First-principles data

Compound, Functional, Length of the new aluminum–oxygen bond in the first reaction product [Å], "Al-O Mayer BO (bond formed, product 1)", Hirshfeld stockholder charge on the first product's aluminum atom [e], d(H–F) of the new bond in the second product [Å], H–F Mayer bond order in the second product (new bond)
homogeneous gas-phase protolytic reaction between Al(CH3O)F2 and CH3OH producing Al(CH3O)2F and HF, ωB97X-D3(BJ), 1.68, 1.20, 0.75, 0.93, 0.97